{"formula": "InZnAg3", "sg": "P21/m", "xc": "r²SCAN", "minimum over directions of the r2SCAN phonon-limited resistivity ρ at room temperature [μΩ-cm]": 5.69, "resistivity anisotropy ρ_max/ρ_min (r2SCAN)": 1.86, "electron-phonon resistivity at 77 K in the Ziman approximation [μΩ-cm]": 1.58, "r2SCAN phonon-limited TCR at room temperature [% per K]": 0.343, "Drude momentum relaxation time at room temperature calculated with r²SCAN [fs]": 11.7, "r2SCAN plasma frequency [eV]": 7.51}
{"formula": "Mg3Ga2Se6", "sg": "R3", "xc": "r²SCAN", "magnetization M [μB per atom]": 0.0}
{"formula": "HfRh2Si", "sg": "Fm-3m", "xc": "r²SCAN", "spectral width of the hyperbolic region [eV]": 0.00, "chroma": 6, "CIELAB lightness": 67, "red–green coordinate a*": -1, "CIELAB yellow-blue coordinate b*": -6, "minimum principal-axis plasma energy ħω_p,min [eV]": 4.10}
{"formula": "BiSe2", "sg": "C2/m", "xc": "r2SCAN+D4", "density ρ [g/cm³]": 7.21, "formation energy ΔEcp relative to the most competing phases [meV per atom]": 17}
{"formula": "ordered HgGeAs0.5P1.5", "sg": "C2", "xc": "Boltzmann equation in r2SCAN", "remark": "without scattering by electrons", "lattice thermal conductivity anisotropy ratio κ_max/κ_min at room temperature (BTE, r2SCAN)": 1.11, "worst-direction phonon thermal conductivity kph at room temperature (Boltzmann transport, r2SCAN) [W m-1 K-1]": 1.85, "r2SCAN BTE lattice thermal conductivity at room temperature, averaged over x, y and z [W m-1 K-1]": 1.96}
{"formula": "Ta2ZrC3", "sg": "P-3m1", "xc": "GGA-PBEsol", "G [GPa]": 216, "Young's modulus (Y) [GPa]": 525}
{"formula": "ordered Mg0.25Zn0.75O", "sg": "Cm", "xc": "perturbation theory (r2SCAN)", "ion-clamped dielectric constant passed to AMSET": 3.8}
{"formula": "SrAl9ZrO15(BO3)", "sg": "P63/m", "xc": "r²SCAN", "K0 [GPa]": 209}